| crystal | case | theory | remark | solution energy (taking up bixbyite Lu2O3 and giving off monoclinic HfO2) [eV per Lu] | doping-induced change in the vacuum level difference (dopant-side surface minus opposite surface) [eV] |
|---|---|---|---|---|---|
| a free-standing (101) film of 6 cation layers cut from tetragonal (P42/nmc) HfO2 | indexed on a 3.6 × 3.6 × 5.2 Å cell, bare, doped with 2 Lu for Hf and 1 O vacancy per 45 Å² cell, dopants in the outermost cation layer | r2SCAN+rVV10 | not checked against measurements; the doped film is only metastable | -0.523 | 0.08 |